surface reaction AlH<sub>2</sub>F_ads → AlH<sub>2</sub>_ads + F_ads on NiAl(110), Al/Ni termination by RPBE//rev-vdW-DF2 (remark: this method puts whole depositions too far uphill) => reaction energy at infinite separation of the adsorbed species 0.71 eV
NH<sub>2</sub>/NH-terminated β-Si<sub>3</sub>N<sub>4</sub>(0001) (6.0 NH<sub>2</sub> nm⁻², 6.0 NH nm⁻²), reaction N-SiH2(NEt2)* + NH3 → N-SiH2(NH2)* + HNEt2 (co-reactant's ligand exchange; following N-H* + SiH2(NEt2)2 → N-SiH2(NEt2)* + HNEt2; the grafted Si is bonded to one NH of the surface), surface supercell of 1.50 nm² by HSE06-D3(BJ)//r²SCAN+rVV10 (remark: not checked against measurements) => reactant adsorption energy (negative if bound) -0.30 eV, reaction energy from separated reactants to separated products 0.14 eV, reaction energy ΔE, separated reactants → adsorbed products (before desorption) -0.23 eV, energy needed to release the adsorbed product into the gas phase 0.37 eV